Simulation summary

Mg substituting for Rh at the Σ3 (111)[1-10] symmetric tilt grain boundary in CsCl-type RhAl, substituting on the most compressed Rh site, one solute atom per 0.61 nm²
functional: r²SCAN
remark: not checked against measurements; the solute relaxes over 1 Å off that site
segregation energy from a substitutional site in bulk RhAl (negative if bound): -1.44 eV

HfZrO4 (Pc), Sc on Hf's site next to a vacancy of O, on the O site with 2 Hf + 1 Zr neighbours at a mean 2.11 Å, net spin 0 μB at charge +1 and 1 μB at charge 0
functional: DD-r2SCAN
transition level above valence band (+1/0): 4.42 eV
transition level below conduction band (+1/0): 1.92 eV

amorphous In-Zn oxide (In:Zn = 1:5), Zn atom (bonded to 4 O; 3.47 Å from the defect) at interstitial H (charge -1; as H on metal; nearest metals Zn at 1.7 Å, Zn at 1.7 Å, Zn at 2.9 Å, Zn at 3.1 Å and Zn at 3.2 Å)
functional: LAK on r2SCAN geometries
remark: such values missed their lab check; a learned potential made the glass; usually not the lowest form at this charge; the sign means little, as η is near 1
quadrupole coupling C_Q of ⁶⁷Zn: -17.4 MHz

amorphous In-Ga mixed oxide with a molar In-to-Ga ratio of 1:1, In atom (bonded to 6 O at 2.09 to 2.51 Å), non-defective cell, melt-quench realization 8
functional: LAK on r2SCAN geometries
remark: such values missed their lab check, which had only other elements; a learned potential made the glass; the sign means little, as η is near 1
quadrupole coupling C_Q of ¹¹⁵In: 188 MHz

Si₂=N• dangling bond with added F near the polar-face Si$_{3}$N$_{4}$/Al$_{0.25}$Ga$_{0.75}$N interface, Si$_{3}$N$_{4}$/Al$_{0.25}$Ga$_{0.75}$N interface #2 (N-polar, (000-1)), 1.8 Å on the amorphous Si$_{3}$N$_{4}$ side
functional: HISS
remark: one site in one model; the site was built around H, so may be tight; a lower structure may be missing; the passivant doesn't stay bonded at the defect; the defect moves or rebonds away from this site; not checked against measurements
binding energy (positive if bound) relative to a free F atom (Fermi level at mid-gap of Al0.25Ga0.75N): 2.40 eV
binding energy (positive if bound) relative to a free F atom (Fermi level at the CBM of Al0.25Ga0.75N): 4.70 eV

product complex for the gas-phase ligand-exchange reaction Pt(CH$_{3}$)$_{2}$(CO)$_{2}$ + AlH$_{3}$ → PtH(CH$_{3}$)(CO)$_{2}$ + AlH$_{2}$(CH$_{3}$), spin-zero state
functional: r2SCAN-D4//ωB97X-D3(BJ)
remark: not checked against measurements
enthalpy at 298 K relative to the separated reactants: -91.0 kJ/mol

monoclinic zirconia, complex of substitutional F on the O site and substitutional La on the Zr site (FO–LaZr), charge state 0, at the O site coordinated by 3 Zr at 2.05–2.16 Å
functional: r²SCAN
remark: such values missed their lab check
initial-state O 1s binding-energy shift from the perfect crystal (one atom 3.3 Å from the defect's centre): -0.25 eV
initial-state O 1s binding-energy shift from the perfect crystal (one atom 3.5 Å from the defect's centre): -0.15 eV
initial-state O 1s binding-energy shift from the perfect crystal (one atom 3.6 Å from the defect's centre): 0.06 eV
initial-state O 1s binding-energy shift from the perfect crystal (mean over 2 atoms 3.7 Å from the defect's centre): 0.02 eV
initial-state O 1s binding-energy shift from the perfect crystal (one atom 3.8 Å from the defect's centre): 0.08 eV
initial-state O 1s binding-energy shift from the perfect crystal (one atom 4.7 Å from the defect's centre): 0.19 eV

amorphous In-Ga-Zn oxide (In:Ga:Zn = 3:1:1), Ga atom (bonded to 4 O; 3.75 Å from the defect) at an O vacancy (charge +2; the missing O was bonded to 3 In and 1 Zn; nearest metals Zn at 2.1 Å, In at 2.3 Å, In at 2.4 Å, In at 2.6 Å and Ga at 3.8 Å)
functional: HSE06 on r2SCAN geometries
remark: such values missed their lab check; a learned potential made the glass
quadrupole coupling C_Q of ⁷¹Ga: 32.3 MHz

adsorbate-free AlAs(001)-c(4×4)β, reaction PH2C(CH3)3(g) → PHC(CH3)3* + H* (dissociative adsorption) at the two atoms of one dimer (bare As and bare As), the dimer sits at the centre of its block, 1.28 nm² lateral cell
functional: transition-state theory on r2SCAN+rVV10
remark: this method missed its lab check on barriers
log10 of the rate constant of crossing the barrier in s⁻¹ (from the adsorbed state, 400 °C): -0.4
log10 of the rate constant of crossing the barrier in s⁻¹ (from the adsorbed state, 550 °C): 2.1
log10 of the rate constant of crossing the barrier in s⁻¹ (from the adsorbed state, 700 °C): 3.8

SiCl$_{4}$(ads) → SiCl$_{3}$(ads) + Cl(ads) on tetragonal WSi$_{2}$(112) (Si termination, Si precoverage 14.5 nm⁻²), 1.24 nm² surface supercell
functional: rev-vdW-DF2
remark: this method missed its lab check on clean surfaces' barriers; the surface itself rearranges; the search may have missed a lower arrangement of the layer; the saddle is mainly another motion than the bond's breaking
reverse activation barrier from the separately adsorbed products: 2.08 eV

Si$_{4}$O$_{5}$N$_{2}$-on-silicon system with (001) substrate orientation, N atom (bonded to 3 Si at 1.72 to 1.77 Å; 3.8 Å from the defect's centre; 1.7 Å into the amorphous Si4O5N2 from the interface) at a Si dangling bond (backed by three Si, a model of the Pb1 centre) with added O (charge +1; 0.5 Å into the Si from the interface) in a stack
functional: r2SCAN ΔSCF on HSE06 geometries
remark: atoms' shifts narrowly missed their lab check; one small model of the interface
core-level N 1s binding-energy shift (relative to the same atom without the defect): 0.77 eV

Nb atom dissolved interstitially in amorphous Ti$_{47}$N$_{33}$O$_{20}$, relaxation started from the biggest holes in the network, averaged over sites
functional: RPBE on r2SCAN geometries
remark: the same calculation in r2SCAN missed its lab check; a learned potential made the glass; other atoms move most in some hops; the glass settled further at some sites; single hops understate the barrier to diffusion
barrier of the easiest single hop: 1.40 eV
solution energy at the easiest hop's saddle (against bulk Nb): 2.12 eV

zirconium diboride (P6/mmm, hexagonal), bound C–vacancy pair, with the vacancy on the B site,, C in 3-fold B coordination
functional: r²SCAN
remark: rough, from a coarse k-mesh
relaxation volume: -2.6 Å³

amorphous InGaZnO$_{4}$ surface with 6.9 OH groups per nm², band of the O-H stretch of weakly hydrogen-bonded OH bonded to Ga (one mode per cell) at the reacting site after the step O-H* + AlMe3 → O-AlMe2* + CH4, 1.2 nm² supercell
functional: rev-vdW-DF2
remark: such values missed their lab check in r2SCAN+rVV10; one small patch, and a learned potential made the glass; the product may have lower forms
harmonic wavenumber: 3633 cm-1

0.5 ML O(3-fold hollow)/Mo(110)-(2×1), surface Mo atom (bonded to H, 2 O and 10 Mo; 1.1 Å below the adsorbate-free surface's top heavy atom) beside reacted SiH2(NHtBu)2 (split into C8H21N2Si (on O) and H (on Mo)), coverage 0.55 × 10¹⁴ cm⁻²
functional: PBEsol ΔSCF on r2SCAN+rVV10 geometries
remark: its lab check passed, but had no case like this; other products may be lower
core-level Mo 3d5/2 binding energy (from the Fermi level, calibrated to one measured line): 228.22 eV
core-level Mo 3d5/2 binding-energy shift (relative to the substrate's own line): 0.33 eV

h-boron nitride, complex of N on the B site and substitutional O on the N site (NB–ON), at the measured lattice, charge 0, Cs symmetry, atom: the defect's O, with 2 B as neighbours
functional: r²SCAN
single-atom (Einstein) wavenumber (stiffest axis, with all other atoms held): 930 cm-1
single-atom (Einstein) wavenumber (middle axis, with all other atoms held): 676 cm-1
single-atom (Einstein) wavenumber (softest axis, with all other atoms held): 384 cm-1

MoH$_{2}$_ads + H_ads → MoH_ads + H$_{2}$_ads on mixed Mo/Si-terminated tetragonal MoSi$_{2}$(110)
functional: rev-vdW-DF2
remark: this method missed its lab check; the saddle has no imaginary mode on a rigid slab
activation barrier from the separately adsorbed reactants: 0.63 eV

magnesium oxide, Cu in an interstitial position (Cu$_\text{i}$), 1 × 10²⁰ cm⁻³ defects in the +2 charge state, 1 unpaired electron each, excluding scattering by free carriers
functional: HSE06 (partly with r2SCAN force constants) + T-matrix and Boltzmann transport
remark: the same calculation in r2SCAN missed its lab check on dopants that give free carriers; the defect's scattering is probably a little low; leaves out scattering by the defect's spin or reorientation; rough, as an atom is too loosely held to be harmonic
mean phonon-defect scattering rate (2 THz): 160 ns⁻¹
mean phonon-defect scattering rate (3 THz): 310 ns⁻¹
mean phonon-defect scattering rate (4 THz): 360 ns⁻¹
mean phonon-defect scattering rate (6 THz): 250 ns⁻¹
mean phonon-defect scattering rate (8 THz): 230 ns⁻¹
mean phonon-defect scattering rate (12 THz): 290 ns⁻¹

(0001) surface of β-Si$_{3}$N$_{4}$ bearing 6.0 NH$_{2}$ and 6.0 NH per square nanometer, gain peak (mostly the scissor of NH2 bonded to Si) in the infrared difference spectrum (after less before, reacting groups only, field normal to the surface, 20 cm-1 line width) of the step N-H* + SiMe3Cl → N-SiMe2Cl* + CH4, 1.5 nm² supercell
functional: r2SCAN+rVV10
remark: not checked against measurements; the product may have lower forms
infrared intensity gained (per cell, as that of one line of the same height): 7.4 km/mol

amorphous Ga-Zn mixed oxide with a molar Ga-to-Zn ratio of 1:2, O atom (neighbours Ga at 1.84 Å (which has 4 O), Zn at 1.89 Å (4 O), Zn at 1.94 Å (4 O)), sample 5, generated by quenching, no defect introduced, smeared by 1 eV, energy axis anchored to the peak position measured for ZnO
functional: LAK with a full core hole on r2SCAN geometries
remark: not checked against measurements; a learned potential made the glass
peak cross-section of the O K-edge absorption (1st of 3 peaks): 0.99 Mb
peak cross-section of the O K-edge absorption (2nd of 3 peaks): 1.06 Mb
peak cross-section of the O K-edge absorption (3rd of 3 peaks): 0.42 Mb

second intermediate in the aqueous cleavage of the Si-Si bond of SiH(OH)-SiH2 in the ring SiH(OH)(SiH2)5 (a cluster model of amorphous silicon) by F⁻, 3 further explicit waters, etchant at 1 mol/L, associative path; at this point: with the bond broken and a new group on the center
functional: ωB97M-V/SMD//B3LYP-D4
intrinsic atomic orbital charge on the central Si: 1.28 e
intrinsic atomic orbital charge on the leaving Si: -0.29 e
Si-F Wiberg bond order (new bond): 0.60

W–O bond cleavage in WO$_{2}$(OH)-OWO$_{2}$OH (a cluster model of WO$_{3}$) by OH⁻ in aqueous solution, 4 extra explicit H2O, [etchant] = 1 M, hydrolysis pathway
functional: PBE0-D3(BJ)/SMD//B3LYP-D4
remark: this method missed its lab check; includes the metal's uptake of water; the metal may hold too few waters; forms with a further bridge, which can be much lower, were left out
Gibbs energy of the transition state relative to the separated reactants (W-O breaks, 25 °C): -72.4 kJ/mol

RuAl(110) with 1.0 F per nm² on its terrace, etch step *RuF3 + *F → RuF4(g) (the Ru is an adatom, and takes F from the terrace), surface unit cell of 1.00 nm²
functional: RPBE//r2SCAN+rVV10
remark: not checked against measurements; a higher saddle may lie on the way; its electronic state is in doubt; r2SCAN+rVV10's magnetism here may be an artefact
activation barrier: 1.04 eV
reverse barrier (from the adsorbed products): 0.13 eV

breaking of the Ge-O bond in a cluster model of SiGe, Ge(SiH$_{3}$)$_{3}$-OH, on reaction with F⁻ in the aqueous phase, associative pathway, 3 additional explicit waters, etchant concentration 1 mol/L
functional: ωB97M-V/SMD//B3LYP-D4
remark: this method missed its lab check; rough, as its top isn't a saddle
gas-phase electronic part of the Gibbs energy barrier at 25 °C: -56.8 kJ/mol
continuum solvation part of the Gibbs energy barrier at 25 °C: 70.7 kJ/mol
zero-point part of the Gibbs energy barrier at 25 °C: 7.5 kJ/mol
thermal enthalpy part of the Gibbs energy barrier at 25 °C: -2.5 kJ/mol
entropic (-TΔS) part of the Gibbs energy barrier at 25 °C: 61.2 kJ/mol